crystal; space group; functional; remark; formation enthalpy [eV per atom]
NbW4RuC6; P-6m2; hybrid DFT (HSE06); doubtful: it includes the strain energy of another functional's geometry; 0.0
YAuOSe; #129; MS-PBEl; -; -1.8
Al6AsPS4; #12; PET-MAD-S 1.6 (machine-learned potential); -; -0.6
KRhSe2; P-3m1; OFR2; -; -0.8
Na2PbGeTe2Se2; #42; DFT (r2SCAN); -; -0.7
Cr4Ga; #87; DFT (r2SCAN); -; 0.2
MgCd2Zn3O6; #156; MACE-MPA-0 (machine-learned potential); -; -1.6
MgPt3Ag2; #164; DFT (r2SCAN); -; -0.2